Computed values

Ru₄La₃Ge₄ (I-43m) | r²SCAN | electrons per atom (filled shells, La 5d): 2.1 | band centre from the Fermi level (filled shells, La 5d): -2.37 eV | electrons per atom (filled shells, La 4f): 0.2 | band centre from the Fermi level (filled shells, La 4f): -1.49 eV | electrons per atom (filled shells, Ru 4d): 7.4 | band centre from the Fermi level (filled shells, Ru 4d): -2.27 eV
K₂AlCO₇P (P2₁/m) | r²SCAN | r2SCAN gap without the coupling: 5.78 eV
Mg2Rh5AuB2 (P4/mbm) | r²SCAN | mean Bader basin volume (Mg): 5.6 Å³ | mean Bader basin volume (Rh): 18.2 Å³ | mean Bader basin volume (Au): 17.8 Å³ | mean Bader basin volume (B): 7.1 Å³
Tb₂SrS₄ (Pnma) | r²SCAN | electron effective mass: 0.55 m_e
Ni₄TmP₂ (P4₂/mnm) | r²SCAN | elastic constant (C11): 268 GPa | elastic constant (C12): 136 GPa | elastic constant (C13): 148 GPa | elastic constant (C33): 299 GPa | elastic constant (C44): 102 GPa | elastic constant (C66): 93.8 GPa
MnK₃Cs₃Br₈ (R-3m) | r²SCAN+U+rVV10 | nearest neighbours (Mn–Br): 2.75 Å | nearest neighbours (K–Br): 3.23 Å | nearest neighbours (Cs–Br): 3.53 Å
C₄H₆N₁₄Ni (P-1) | r²SCAN+rVV10 | hole mass (at 7° from [10−1]): 2.0 m_e | hole mass (at 26° from [101]): 9.1 m_e
PbK₂Br₄ (Cmmm) | r²SCAN+rVV10 | band centre from the valence band top (filled shells, Br 4p): -1.34 eV